Simulation summary

| Compound | Space group | System | Method | Result |
|---|---|---|---|---|
| CdI2-type germanium(II) iodide | P-3m1, no. 164 | two-dimensional structure, 2 ML | rev-vdW-DF2 | ⟨d_NN⟩ 3.014 Å; distance between the outermost atomic planes 10.42 Å; average interlayer distance d 6.889 Å |
| (10-10)-oriented CdI2-type iridium ditelluride surface | - | d_slab = 3.4 Å | PBE | ⟨d_NN⟩ 2.585 Å; geometric slab thickness excluding atomic radii 1.446 Å; minimum nearest-neighbour distance 2.585 Å |
| (100)-oriented Ga2Ta3 surface | P4/mbm, no. 127 | d_slab = 13.7 Å | PBEsol | ⟨d_NN⟩ 2.573 Å; geometric slab thickness excluding atomic radii 12.48 Å; minimum nearest-neighbour distance 2.451 Å |
| (100)-oriented AsBaCu2P surface | I4mm, no. 107 | d_slab = 8.2 Å | PBEsol | ⟨d_NN⟩ 2.507 Å; geometric slab thickness excluding atomic radii 6.546 Å; minimum nearest-neighbour distance 2.239 Å |
| (10-10)-oriented L11 CuNi surface | - | d_slab = 5.8 Å | PBE | ⟨d_NN⟩ 2.451 Å; geometric slab thickness excluding atomic radii 4.885 Å; minimum nearest-neighbour distance 2.382 Å |
| ordered Cd0.25Zn0.75S | - | (11-20)-oriented slab, ca. 8 Å thick, in the ordered crystal's own setting, outermost S sites occupied by O | PBE | ⟨d_NN⟩ 2.235 Å; distance between the outermost atomic planes 6.001 Å; distance from a substituted site to the nearest host atom in the film 1.887 Å |
| AlAs | - | (10-10) film, about 14 Å thick, with N for the outermost As | PBEsol | ⟨d_NN⟩ 2.254 Å; distance between the outermost atomic planes 9.961 Å; distance from a substituted site to the nearest host atom in the film 1.815 Å |
| (110)-oriented CoCu3Ni2 surface | Pmmm, no. 47 | d_slab = 4.1 Å | PBE | ⟨d_NN⟩ 2.445 Å; geometric slab thickness excluding atomic radii 2.125 Å; minimum nearest-neighbour distance 2.372 Å |
| (001)-oriented beta-molybdenum monoboride surface | - | d_slab = 9.2 Å | PBEsol | ⟨d_NN⟩ 2.035 Å; geometric slab thickness excluding atomic radii 7.606 Å; minimum nearest-neighbour distance 1.788 Å |
| (11-20)-oriented ordered Ga0.5Al0.5As0.75Sb0.25 surface | R3m, no. 160 | d_slab = 10.2 Å | PBEsol | ⟨d_NN⟩ 2.466 Å; geometric slab thickness excluding atomic radii 9.238 Å; minimum nearest-neighbour distance 2.423 Å |
| (11-20)-oriented CuPt-type In0.5Ga0.5P surface | - | d_slab = 4.1 Å | PBE | ⟨d_NN⟩ 2.369 Å; geometric slab thickness excluding atomic radii 2.667 Å; minimum nearest-neighbour distance 2.310 Å |
| ZrPCl | P3m1 | sheet, 2 layers | PBE+D3(BJ) | ⟨d_NN⟩ 2.579 Å; distance between the outermost atomic planes 9.040 Å; average interlayer distance d 5.971 Å |